GGA-PBEsol gives scheelite-type O₄PbW(001) surface (8.9 Å film) an ionisation energy of 6.98 eV.
GGA-PBEsol predicts that delta-HfN(001) surface (9.0 Å film) has a surface energy σ of 1.79 J/m².
GGA-PBEsol gives CHfNTi(112̄0) surface in #166 (6.3 Å film) a surface energy σ of 3.37 J/m².
DFT-LDA gives a neutral silicon-site vacancy (V_{Si}) in chalcopyrite As₂BeSi (32-atom cell, from the pure elements) (remark: doubtful: it includes the strain energy of another functional's geometry) a defect formation enthalpy ΔHf of 2.55 eV.